compound	case	functional	remark	eQV_zz/h (⁶⁷Zn) [MHz]	η_EFG	integrated spin magnetization in the atom's Voronoi volume [electrons]	s-orbital spin population in the atom's PAW sphere [electrons]	p-projected spin magnetization within the atom's PAW sphere [electrons]
aluminum nitride AlN	Zn_Al-Hᵢ associate, charge -1, spin 1/2, about Cs symmetry, nucleus: Zn with 4 N at 2.01 to 2.04 Å, part of the defect, 2.37 Å from the atom with the most spin	HSE06	this charge is never the stable one	-3.33	0.02	0.000	0.001	-0.001